DFT results

Mn6AlGe (P4/mmm) by r2SCAN+DMFT at 600 K with a fixed double counting -> resistivity change with the assumed scattering rate scaled by 0.1 0.00 %, DMFT-calculated S²/ρ in the PM phase at 600 K 0.1 μW/(cm K²), electronic contribution to the thermal conductivity of the paramagnetic phase at 600 K (DMFT) 8.0 W/m·K
orthorhombic Sc2TiO5 (Cmc21) by r2SCAN+U -> magnetic moment per atom 0.0 μB/atom
orthorhombic ordered Mg0.5Hg0.5Se (Pmn21) by G0W0 from r2SCAN (with r2SCAN's spin-orbit coupling added) -> computed difference between the direct and fundamental band gaps (G0W0+SOC) 0.00 eV
SrNi2Ir3 (P6/mmm) by GGA-PBEsol -> magnetic moment per atom 0.0 μB/atom
rhombohedral VCo2Ni (R-3m) by GGA-PBEsol (remark: the magnetic order is undecided) -> maximum local magnetic moment 0.39 μB, volume magnetization μ0M 0.18 T, abs((N_↑ − N_↓)/(N_↑ + N_↓)) at EF 5 %
2H-tin disulfide (P-3m1), temperature: 600, bands: hse06, doping: 19 by r2SCAN's bands fitted to HSE06's (with spin-orbit coupling) -> Eg used (HSE06+SOC, < 0 for band overlap) 2.19 eV
Mn3FeGe2 (Amm2), double counting: fixed, bands: r2scan, kelvin: 600, wavelength: 5000 by r2SCAN+DMFT at 600 K with a fixed double counting -> band gap in the paramagnetic state (DMFT optics) 0.0 eV, DMFT reflectance at 5000 nm 81 %, absorption coefficient at a wavelength of 5000 nm from dynamical mean-field theory 24.4 per μm, optical spectral weight ratio SW_DMFT/SW_band (0.5 eV cutoff) 52 %, solar absorptance αs of a planar surface (DMFT) 44.7 %, light transmittance τv (metal film, thickness 10 nm, DMFT) 27 %
LiSm2FeO6 (P21/c) by Boltzmann equation in r2SCAN -> Wigner coherence term as a fraction of the total lattice thermal conductivity at room temperature (r2SCAN, Boltzmann transport) 8.50 %, ⟨Γ/ω⟩ (phonon BTE, r2SCAN, 300 K) 2.93 %